Calculated properties

Formula; Symmetry; Case; Method; Remark; Result
Ni; Fm-3m; Si on Ni's site next to a vacancy of Ni, in the lowest form on its migration path; GGA-PBEsol; "a rival form or path lies close; the same calculation in RPBE missed its lab check"; Ω_rel -4.0 Å³
amorphous Ga-Zn oxide (Ga:Zn = 2:1); -; "O atom (bonded to 2 Ga and 1 Zn; 3.12 Å from the defect) at an O vacancy holding one H (charge +1; as H on metal; the missing O was bonded to 3 Ga; nearest metals Ga at 1.8 Å, Ga at 1.9 Å, Ga at 2.8 Å, Ga at 3.5 Å and Ga at 3.7 Å)"; r²SCAN; "not checked against measurements; a learned potential made the glass; includes a lasting rearrangement of the glass; without the cell's charged background, about 0.2 eV higher per unit of positive charge; with the core hole its sign may differ"; "initial-state O 1s binding energy relative to the average for oxygen in the defect-free film 0.41 eV; initial-state O 1s core-level binding energy shift relative to the same atom in the defect-free structure 0.14 eV"
polar orthorhombic (Pca21) ZrO2 with Sr on 6.25% of the cation sites and Nb on 12.5% of the cation sites; -; stress-free, one quasi-random Zr26Nb4Sr2O64 cell, uniform polarization reversal through the tetragonal structure; LDA; "the same calculation in r2SCAN+rVV10 missed its lab check; the tetragonal structure is distorted; real films switch at far lower fields"; "theoretical intrinsic coercivity from the steepest slope of the polarization-reversal path, forward 6.4 MV/cm; ideal coercive field from the steepest point of the switching energy profile, backward 10.2 MV/cm"
P21/c monoclinic phase of ZrO2 with Tb dopants at 18.8% of cation sites and charge-neutralizing O vacancies at 4.69% of sites; -; fully relaxed, single Zr26Tb6O61 SQS; r²SCAN; not checked against measurements; "shortest cell edge in the pseudocubic setting 5.228 Å; intermediate pseudo-cubic cell parameter 5.254 Å; largest pseudocubic lattice parameter 5.370 Å"
gas-phase dissociative ionization e⁻ + SeMePh → SePh⁺ + CH3 + 2 e⁻; -; -; r2SCAN-D4//ωB97X-D3(BJ); not checked against measurements; thermochemical threshold at 0 K 10.42 eV
Si(110) with a monolayer of H (one on each outermost Si atom); -; "etch step (*Si)(*SiH)SiF2 + HF(g) + NH3(g) → (*Si)SiF3 + *SiH2 + NH3(g) (HF breaking the Si-Si chain bond, with NH3 as the proton's relay; once the site has reacted with 1 HF), A_cell = 1.25 nm²"; RPBE//r2SCAN+rVV10; r2SCAN+rVV10 missed its lab check on barriers; E(TS) − E(adsorbed reactants) 1.33 eV
amorphous In-Ga-Zn-O (In:Ga:Zn = 10:1:1); -; "O atom (bonded to 3 In and 1 Zn; 2.57 Å from the defect) at interstitial H (charge -1; as H on metal; nearest metals In at 1.9 Å, In at 2.0 Å, Zn at 2.5 Å, In at 3.0 Å and In at 3.6 Å)"; r²SCAN; "such values missed their lab check; a learned potential made the glass; usually not the lowest form at this charge"; "¹⁷O NMR quadrupolar coupling parameter C_Q -3.45 MHz; asymmetry η_Q of the quadrupole coupling tensor 0.89"
diamond-cubic Ge; -; B–S defect pair (B_Ge–S_Ge), M_tot = 0 μ_B at q = +1, M_tot = 1 μ_B at q = 0; HSE; such barriers missed their lab check, and real ones can be far lower; E_b,p (classical, CC diagram, q = 0 before capture) 0.02 eV
GaAs(110), with one OH on each top Ga and one H on each top As; -; "band of the bend of OH bonded to Ga (the lower in wavenumber of 2 such; 2 modes per cell) at the reacting site after the step O-H* + MoO2Cl2 → O-MoO2Cl* + HCl, 1.4 nm² cell"; rev-vdW-DF2; the product may have lower forms; intensity-weighted harmonic frequency ΣI_iω_i/ΣI_i 841 cm^-1
an O vacancy near the interface of HfO2/SiO2 on Si(110); -; 1.9 Å into the amorphous SiO2 from interface 1, the upper (110) face of Si against SiO2, at a site bonded to 2 Si; HSE; one site in one model; "net spin moment, q = 0 0.00 Bohr magnetons; smallest Si-Si interatomic distance across the vacant site (charge state 0) 2.34 Å"
Ni(CH2CHCH2)2 adsorbate on Si-terminated NiSi2(111) bearing 7.8 Cl atoms nm⁻²; -; slab cell with a surface area of 1.15 nm²; rev-vdW-DF2; "this method missed its lab check on clean surfaces; it may split as it lands"; E_ads (negative if bound) -0.59 eV
lone Cr adatom on stepped Pt(111) at the B step (triangular microfacet); -; -; transition-state theory on PBEsol; "the same calculation in r2SCAN+rVV10 missed its lab check on barriers; the prefactor is assumed, and may be tenfold off"; "k_ex,down per path (T = 25 °C) 3.4e+06 s⁻¹; k_ex,down per path (T = 100 °C) 5.2e+07 s⁻¹; k_ex,down per path (T = 250 °C) 1.2e+09 s⁻¹; k_ex,down per path (T = 400 °C) 6.6e+09 s⁻¹"
H-terminated diamond(111), with one H on each top C atom; -; ordered monolayer of the alkyne C6H10 (C-H* + R-C≡CH → C-CH=CHR*, R = butyl), coverage 5.21 molecules nm⁻², 2 per surface cell; BEEF-vdW on rev-vdW-DF2 geometries; "this kind of calculation missed its lab check; such changes were mostly too negative"; change in work function after coating, taken as the vacuum-level step with band bending neglected -0.42 eV
bulk crystalline Pb(C4H10NS)2, C4H10NS written in SMILES as CN(C)CC[S-]; -; molecules packed in space group P212121, Z(primitive) = 4; r2SCAN-D4//rev-vdW-DF2; "the same calculation in rev-vdW-DF2 missed its lab check on differences between like compounds; melting and decomposition are ignored; this method overstates metal-organics' vapor pressures, on average over tenfold"; "common logarithm of the equilibrium vapor pressure in Pa at 25 °C -3.8; common logarithm of the equilibrium vapor pressure in Pa at 125 °C 1.3; common logarithm of the equilibrium vapor pressure in Pa at 175 °C 2.9; common logarithm of the equilibrium vapor pressure in Pa at 225 °C 4.3; T_subl at p_sat = 1 Torr 422 K"
amorphous InGaZnO4 with a low mass density of 5.24 g cm⁻³; -; "O atom (neighbours Zn at 1.92 Å (which has 4 O), In at 2.07 Å (4 O), In at 2.12 Å (4 O); 1.87 Å from the defect) at an O vacancy (charge +2; the missing O was bonded to 1 In, 1 Ga and 1 Zn; nearest metals Zn at 1.8 Å, In at 2.3 Å, Ga at 2.5 Å, Ga at 3.5 Å and In at 4.0 Å)"; LAK ΔSCF on r2SCAN geometries; "not checked against measurements; a learned potential made the glass; includes a lasting rearrangement of the glass; without the cell's charged background, about 0.2 eV higher per unit of positive charge"; O 1s chemical shift in binding energy, referenced to the average of all O sites in the defect-free film 0.29 eV
hexagonal Ti2AlC; No. 194; N at a vacancy trap on the Al sublattice; r2SCAN+rVV10 on rescaled r2SCAN geometries; not checked against measurements; "log10 of the vacancy concentration per host atom required to trap 50% of the N at 100 °C -3.3; log10 of the vacancy concentration per host atom required to trap 50% of the N at 400 °C -2.4; log10 of the vacancy concentration per host atom required to trap 50% of the N at 800 °C -2.0"
hydroxylated hexagonal La2O3(0001) with 10.0 × 10¹⁴ OH per cm²; -; "band of the bend of OH bonded to three La (mixed with the bend of OH bonded to Hf and two La; the 3rd highest in wavenumber of 4 such; 6 modes per cell) at the reacting site before the step O-H* + O-HfCl3* → (O)2HfCl2* + HCl (earlier: HfCl4 binds at O-H and loses Cl as HCl), 1.2 nm² per periodic cell"; r2SCAN+rVV10; "such values missed their lab check in r2SCAN+rVV10; one of several forms of this termination"; "lowest harmonic normal-mode frequency within the band 435 cm^-1; ν̃_harm of the band's highest-wavenumber component 529 cm^-1; harmonic vibrational wavenumber for light polarised along the surface normal 517 cm^-1; harmonic IR band position for light polarized parallel to the surface 496 cm^-1"
a-Si3N4 with 4.3 NH2/nm² and 4.3 NH/nm²; -; "etch step (*N)SiF3 + HCl(g) → *NH + SiClF3(g) (HCl breaking the last Si-N back bond; once the site has reacted with 2 HF), reacting Si initially has nearest neighbors F at 1.57, 1.58 and 1.59 Å and N at 1.68 Å and loses its bond to the one at 1.68 Å, 1.16 nm² cell"; RPBE//r2SCAN+rVV10; "r2SCAN+rVV10 missed its lab check on barriers; a higher saddle may lie on the way; its edge-sharing tetrahedra may be unusually reactive; one patch of a glass that a learned potential made; one site of one small amorphous model; the reference surface relaxed to a lower form; the surface is metastable, as it has a lower form"; "barrier height relative to the separated reactants 2.74 eV; transition-state energy relative to the adsorbed products 2.95 eV"
amorphous In-Ga-Zn-O (In:Ga:Zn = 2:1:2); -; "In atom (bonded to 5 O; to 6 O without the defect; 2.61 Å from the defect) at an O vacancy (charge +2; the missing O was bonded to 3 In and 1 Zn; nearest metals Zn at 2.0 Å, In at 2.2 Å, In at 2.6 Å, Zn at 2.8 Å and In at 3.2 Å)"; r²SCAN; "not checked against measurements; a learned potential made the glass; without the cell's charged background, about 0.2 eV higher per unit of positive charge; with the core hole its sign may differ"; "initial-state In 1s binding energy relative to the average for indium in the defect-free film -0.17 eV; initial-state In 1s core-level binding energy shift relative to the same atom in the defect-free structure 0.23 eV"
the intermediate in the aqueous cleavage of the Nb-O bond of NbO(OH)2-ONbO(OH)2 (a cluster model of Nb2O5) by F⁻; -; "3 further explicit waters, etchant at 1 mol/L, a path on which the metal first binds the new group; at this point: with the bond whole and a new group other than water on the metal"; ωB97M-V/SMD//B3LYP-D4; -; Nb–O(leaving group) Wiberg bond index 0.76
V_N–F pair near the Al2SiO5/GaN(0001) heterointerface; -; interface 1 (Al2SiO5 on Ga-polar GaN(0001)), 1.5 Å into the GaN; TASK; "one site in one model; a metastable level in HSE06; its depth differs with its charge; the same calculation in HSE06 missed its lab check"; E(+1/0) − E_V, with E_V of GaN 1.31 eV
diffusion of Ge along the Rh(111)–α-Al2O3(0001) coincidence boundary, Al2O3 being Al-terminated; -; 3:1 supercell match, relative rotation 30°, with the strain (-2.2% and -2.2%) applied to Al2O3; r²SCAN; "this method missed its lab check; an idealized interface; the cell's two interfaces act on each other across the thin layer"; "ΔE_sub of Ge relative to the most stable Ge state there 0.00 eV; E(Ge_Rh + V_Rh pair) − E(most stable Ge state there) 0.88 eV"
uncovered Ta(110) surface; -; etch step SF6(g) → F (on 2 Ta) + 4 F (each on 3 Ta) + SF (on 4 Ta) (SF6 breaking its S-F bond), 1.23 nm² slab cell; transition-state theory on rev-vdW-DF2//r2SCAN+rVV10; not checked against measurements; "lg(r/s⁻¹) per free surface site at 250 °C, starting from the gas at a pressure of 1 Torr 4.6; lg(r/s⁻¹) per free surface site at 600 °C, starting from the gas at a pressure of 1 Torr 4.3"
NiAl3; Pnma; cementite-type structure, axes c < a < b, in tension along [100], other stresses relaxed; r²SCAN; -; "strain energy at 1% tensile strain 0.8 meV/atom; strain energy at 2.5% tensile strain 4.8 meV/atom; strain energy at 5% tensile strain 18.6 meV/atom; strain energy at 7.5% tensile strain 40.0 meV/atom; strain energy at 10% tensile strain 66.3 meV/atom; strain energy at 12.5% tensile strain 94.0 meV/atom"